{"formula": "a CuInP2S6-type monolayer of CuBiP2S6 in its polar form", "case": "the polar form is taken with its dipole pointing up, in an applied vertical field D/ε0, positive upward, atoms held fixed, steps are vacuum above minus below, without the applied field's own drop", "xc": "HSE06 on r2SCAN+rVV10 geometries", "remark": "not checked against measurements", "electrostatic potential step Δφ at -2 V/nm [mV]": -751.5, "electrostatic potential step Δφ at 0 V/nm [mV]": 283.9, "electrostatic potential step Δφ at 2 V/nm [mV]": 1319.3}